Compound & Symmetry & System & Functional & Remark & Formation energy relative to that of Nb's most stable site (extreme Co-rich limit, where a native defect costs no energy) [eV] & Formation energy relative to that of Nb's most stable site (extreme Si-rich limit, where a native defect costs no energy) [eV] & Formation energy relative to that of Nb's most stable site (chemical potentials midway between their two extremes) [eV] \\
\hline
CoSi & P2$_{1}$3 & Nb on the Si site ($\mathrm{Nb_{Si}}$) & GGA-PBEsol & not checked against measurements & 0.00 & 0.66 & 0.00 \\